Y$_{3}$TiN (space group Pm$\bar{3}$m) | WC | net magnetization: 0.50 μB per atom
NiAg6 (space group I4/mmm) | MACE-MPA-0 (machine-learned potential) | mean atomic volume: 17.0 Å³/atom
InAl$_{4}$As$_{4}$Sb (space group R3m), -1% (0001) biaxial strain | hybrid DFT (HSE06) | lattice constant a: 4.100 Å | c: 51.10 Å | density ρ: 4.314 g/cm3 | nearest-neighbor distance averaged over all atoms: 2.487 Å | shortest center-to-vertex distance in the As coordination polyhedron: 2.444 Å | distance from arsenic to the furthest atom in its first coordination sphere: 2.637 Å
C$_{4}$H$_{10}$N$_{4}$Se$_{2}$ (space group P2$_{1}$/c) | r2SCAN+D3(BJ)-ATM | mean atomic volume: 10.5 Å³/atom